DFT results

According to transition-state theory with Eckart tunneling on r²SCAN-D4//ωB97X-D3(BJ), the homogeneous gas-phase step Ir(Me-amd)(CO)2 + NH2 ⟶ Ir(CH3NC(CH3)NCH2)(CO)2 + NH3, with Me-amd = N,N'-dimethylacetamidinate (Me-amd: N,N'-dimethylacetamidinate) (remark: not checked against measurements; overstated, as the saddle lies below the reactants) has a log₁₀ of the rate coefficient in cm³ molecule⁻¹ s⁻¹ at 100 °C in the high-pressure limit of -9.8, a log₁₀ of the rate coefficient in cm³ molecule⁻¹ s⁻¹ at 200 °C in the high-pressure limit of -10.7, a log₁₀ of the rate coefficient in cm³ molecule⁻¹ s⁻¹ at 300 °C in the high-pressure limit of -11.3 and a log₁₀ of the rate coefficient in cm³ molecule⁻¹ s⁻¹ at 400 °C in the high-pressure limit of -11.7.
According to ωB97M-V//ωB97X-D3(BJ), the gas-phase dissociation Zr(OMe)4(PH3)⁺ (in loosely held pieces) → Zr(OMe)3(PH3)⁺ + OCH3 (remark: not checked against measurements) has a 0 K dissociation energy of 1.75 eV.
According to RPBE on r²SCAN geometries, Mo_{i} migration in tantalum nitride (TaN) (#189) (remark: not checked against measurements; a lower path may be missing) has a migration barrier within the (001) plane of 1.93 eV and an Em (3D), upper bound of 2.13 eV.
At the DD-RSH-CAM level, interstitial Ar in Aurivillius-phase SrBi2Ta2O9 (Cmc21) (remark: the carriers may be the host's own; a lower state may be missing; the guest may have taken a host atom's site; this method missed its lab check) shows a q_max (stable charge states) of 2 e.
According to r²SCAN, La_Cu substitutional defect in amorphous Cu50Ta50 (arithmetic mean over sites) (remark: not checked against measurements; a learned potential made the glass; some hops differ from the host atom's; only 2 sites gave a value; sites were chosen for an easy hop of the host's atom) has a binding energy with an adjacent copper vacancy, positive when binding is favorable of 1.11 eV.
According to r²SCAN on HSE06 geometries, the C–La complex (C_{O}–La_{Hf}) in HZO (HfZrO4) (#7) (polar orthorhombic phase, Hf and Zr in alternate (001) planes, charge 0, spin 1/2, on the O site with 2 Hf and 2 Zr at a mean 2.19 Å, about C1 symmetry, nucleus: Zr with 7 O at 2.00 to 2.58 Å and 1 C at 2.15 Å, 2.15 Å from the atom with the most spin) (remark: this charge is never the stable one; the isotropic part lacks core polarization; in a test radical the isotropic part was over 25% off the all-electron value) has an axial hyperfine parameter b of ⁹¹Zr (defined by A∥ = a + 2b) of -1.36 MHz.
At the PBEsol on HSE06 geometries level, the N–vacancy complex (N_{O}–V_{Al}) in θ-alumina (#12) (defect charge +3, electron spin 1/2, Al site with 4 bonds to O averaging 1.77 Å plus O site with 3 bonds to Al averaging 1.83 Å, symmetry close to Cs) shows a N↑ − N↓ summed over all Al atoms of 0.03 electrons, a N↑ − N↓ summed over all N atoms of 0.44 electrons and a N↑ − N↓ summed over all O atoms of 0.53 electrons.
According to TASK on r²SCAN geometries, Zn2SnO4 (P4122) with Hf at 3.1×10²¹ cm⁻³ on 12.5% of Zn sites (ordered neutral dopants, site CN = 6 (O neighbors), undoped-host lattice (r2SCAN), site sym. 1, w/o SOC) (remark: not checked against measurements; another form is close in energy, and other methods may prefer it) has a calculated mean energy of the second-lowest impurity band in the gap relative to the VBM of 2.64 eV, a calculated second-lowest gap impurity band minimum relative to the VBM of 1.86 eV, a calculated E_top(second-lowest impurity band, in gap) − E_VBM of 3.00 eV, an occupation fraction of the 2nd-lowest gap-state impurity band of 100 %, a Hf character of the second-lowest impurity band in the band gap of 2 % and a share on Hf's neighbours of the second-lowest impurity band in the gap of 40 %.
According to HSE06 (relaxed in HSE06), interstitial H in amorphous In-Si oxide (In:Si = 14:1) (mean over sites) (remark: a learned potential made the glass; not checked against measurements; the RPA puts such levels lower in energy) has a +1/-1 charge-state transition level measured downward from the CBM (non-hydride configurations excluded at -1) of -1.39 eV.
At the B3LYP-D4/C-PCM level, the second transition structure in the aqueous cleavage of the silicon-silicon bond of SiH(SiH3)(OH)-SiH3 (a cluster model of silicon) by NH2O⁻ (3 further explicit waters, etchant at 1 mol/L, associative path; at this point: Si-Si breaks) shows an internuclear distance of the scissile Si–Si bond to the leaving group of 3.366 Å and an unsigned wavenumber of the imaginary mode of 55 1/cm.
At the optB86b-vdW on r²SCAN geometries level, Pd incorporated on the Si sublattice in zirconium disilicide (ZrSi2) (#63) (most favorable crystallographically distinct site) (remark: not checked against measurements) shows a solution energy of Pd relative to bulk Pd and bulk Si of -0.57 eV.
According to RPBE//r²SCAN+rVV10, the reaction Sc* + DME(g) → Sc(DME)* (DME = 1,2-dimethoxyethane) at a top Sc atom (originally bonded to 5 F) on ScF3(100) slab at its fivefold-coordinated site (A = 1.62 nm² per surface cell) (remark: not checked against measurements; includes a rearrangement of the surface) has a reaction energy ΔE for taking up the ligand of -0.35 eV.